We ran PET-OMat-S (machine-learned potential) on TaVO5 (P2_1/m) (-3% biaxial strain in the (010) plane) and found that its energy relative to the unstrained structure is 21.25 meV/atom and its ⟨σ∥⟩ (tension positive) is -9.667 GPa.

We ran PBE on InAlO3 (R3c) (+2% biaxial strain in the (0001) plane, other dimensions held) and found that its energy relative to the unstrained structure is 11.79 meV/atom and its ⟨σ∥⟩ (tension positive) is 8.998 GPa.

When CuBiOTe (P4/nmm) (-1% biaxial strain in the (100) plane) is calculated with PET-OMat-S (machine-learned potential), the energy relative to the unstrained structure is 1.283 meV/atom and the ⟨σ∥⟩ (tension positive) is -1.082 GPa.

When Sc2TiSiO7 (Cm) (+0.5% uniaxial strain along [100]) is calculated with rigid-ion Morse (force field), the energy relative to the unstrained structure is 0.082 meV/atom and the uniaxial stress (+ tensile, − compressive) is 0.401 GPa.

We ran CHGNet 0.3.0 (machine-learned potential) on FeAl (Pm-3m) (+2% biaxial strain in the (001) plane, other dimensions held) and found that its energy relative to the unstrained structure is 7.313 meV/atom and its ⟨σ∥⟩ (tension positive) is 5.667 GPa.

When layered LiTiO2 (R-3m) (+1.6% uniaxial strain along [1-100]) is calculated with PBE (remark: doubtful: it includes the strain energy of another functional's geometry), the energy relative to the unstrained structure is -0.846 meV/atom.

We ran PBEsol on Ba3ZrTi2O9 (P4/mmm) (+1.5% shear strain between [110] and [001]) and found that its energy relative to the unstrained structure is 0.994 meV/atom and its shear stress is 1.599 GPa.

We ran PBEsol on TiNbRu4IrAl3 (Amm2) (-2.25% biaxial strain in the (100) plane) and found that its energy relative to the unstrained structure is 17.92 meV/atom and its ⟨σ∥⟩ (tension positive) is -8.928 GPa.